Cd2STe [R3m] by PBEsol → elastic constant C44 12.51 GPa, Voigt-Reuss-Hill Poisson ratio ν_VRH 0.360, polycrystalline longitudinal elastic wave velocity v_l 3.553 km s⁻¹, v_t (polycrystal) 1.661 km s⁻¹, Θ_D (elastic) 180.7 K
Eu2InAl3 [R-3m] by MACE-MPA-0 (machine-learned potential) → elastic constant C44 46.40 GPa, Voigt-Reuss-Hill Poisson ratio ν_VRH 0.139, polycrystalline longitudinal elastic wave velocity v_l 4.193 km s⁻¹, v_t (polycrystal) 2.716 km s⁻¹, Θ_D (elastic) 310.2 K
HfMoN2 [P-3m1] by PET-OMat-S (machine-learned potential) → elastic constant C44 192.1 GPa, Voigt-Reuss-Hill Poisson ratio ν_VRH 0.262, polycrystalline longitudinal elastic wave velocity v_l 6.501 km s⁻¹, v_t (polycrystal) 3.693 km s⁻¹, Θ_D (elastic) 549.0 K
LuY2N3 [P-3m1] by MACE-MPA-0 (machine-learned potential) → elastic constant C44 120.8 GPa, Voigt-Reuss-Hill Poisson ratio ν_VRH 0.192, polycrystalline longitudinal elastic wave velocity v_l 6.536 km s⁻¹, v_t (polycrystal) 4.036 km s⁻¹, Θ_D (elastic) 545.1 K
Ti2CoCu [P4/mmm] by EAM (force field) → elastic constant C44 86.21 GPa, Voigt-Reuss-Hill Poisson ratio ν_VRH 0.378, polycrystalline longitudinal elastic wave velocity v_l 5.134 km s⁻¹, v_t (polycrystal) 2.273 km s⁻¹, Θ_D (elastic) 313.7 K
hcp ruthenium metal [P6_3/mmc] by GFN1-xTB (tight binding) → elastic constant C44 133.3 GPa, Voigt-Reuss-Hill Poisson ratio ν_VRH 0.224, polycrystalline longitudinal elastic wave velocity v_l 5.873 km s⁻¹, v_t (polycrystal) 3.504 km s⁻¹, Θ_D (elastic) 478.4 K [experiment: C44 = 180.6 GPa (hcp), Poisson's ratio = 0.25 (hcp), longitudinal speed of sound = 6530 m/s, transverse speed of sound = 3668 m/s (polycrystal, 293 K), Debye temperature = 580 K (A3)]
Sr2MnFeO6 [P4/mmm] by SevenNet-l3i5 (machine-learned potential) → elastic constant C44 76.84 GPa
MgSnN2 [P3m1] by LDA (remark: doubtful) → elastic constant C44 55.58 GPa, Voigt-Reuss-Hill Poisson ratio ν_VRH 0.279, polycrystalline longitudinal elastic wave velocity v_l 6.420 km s⁻¹, v_t (polycrystal) 3.554 km s⁻¹, Θ_D (elastic) 492.9 K
CdMnTi2O6 [R3] by MACE-MPA-0 (machine-learned potential) → elastic constant C44 41.44 GPa, Voigt-Reuss-Hill Poisson ratio ν_VRH 0.347, polycrystalline longitudinal elastic wave velocity v_l 6.874 km s⁻¹, v_t (polycrystal) 3.330 km s⁻¹, Θ_D (elastic) 489.8 K
PdFeGaAl [P4mm] by SevenNet-l3i5 (machine-learned potential) → elastic constant C44 73.89 GPa, Voigt-Reuss-Hill Poisson ratio ν_VRH 0.374, polycrystalline longitudinal elastic wave velocity v_l 5.864 km s⁻¹, v_t (polycrystal) 2.628 km s⁻¹, Θ_D (elastic) 373.6 K
WSiC2 [P6_3mc] by PET-OMat-S (machine-learned potential) → elastic constant C44 69.72 GPa
TaWCo6 [P4/mmm] by PET-OMat-S (machine-learned potential) → elastic constant C44 169.3 GPa, Voigt-Reuss-Hill Poisson ratio ν_VRH 0.267, polycrystalline longitudinal elastic wave velocity v_l 5.665 km s⁻¹, v_t (polycrystal) 3.194 km s⁻¹, Θ_D (elastic) 464.5 K